Calculated properties

crystal & symmetry & system & functional & remark & specific surface energy [J/m^2] \\
\hline
PrRh3B (221) surface & Pm-3m & - & r²SCAN & - & 2.1 \\
Ca3Ag4Al7 (10-1) surface & C2/m & - & r²SCAN & - & 1.0 \\
Ta6Ga5 (0001) surface & P63/mmc & - & r²SCAN & - & 2.2 \\
tungsten tetraboride (WB4) & P63/mmc & (10-12) slab & r²SCAN & - & 3.4 \\
In3Se2 (0001) surface & R-3m & - & r2SCAN+rVV10 & - & 0.3 \\
LiSiB (110) surface & F-43m & - & r2SCAN+rVV10 & - & 1.9 \\
ordered CuGaTe1.5Se0.5 (110) surface & C2 & - & r2SCAN+rVV10 & - & 0.6 \\
Co2MnAl (100) surface & Fm-3m & - & r²SCAN & - & 2.3 \\
CaBiO3 (010) surface & P21/c & - & r2SCAN+rVV10 & - & 1.0 \\
CuGe2As3 (010) surface & Cc & - & PBEsol & - & 0.7 \\
AgAlGeSe4 & I-4 & (101) surface & r2SCAN+rVV10 & - & 0.6 \\
CaRhSi2 (100) surface & Cmcm & - & r²SCAN & - & 1.2 \\
double hexagonal close-packed praseodymium (10-11) surface & - & - & r²SCAN & - & 0.9 \\
InAlS3 & P61 & (0001) surface & r2SCAN+rVV10 & may be polar & 0.7 \\
TbSF & P4/nmm & (001) surface & r²SCAN & - & 0.6 \\
SmSnBi (151) surface & Cmcm & - & r2SCAN+rVV10 & - & 1.0 \\